crystal  case  functional  shortest bond from adsorbate Ta to surface Cu [Å]
Ta(NtBu)(NEtMe)3 adsorbed on bare Cu(111)  coverage 0.67 per nm², intact  rev-vdW-DF2  2.91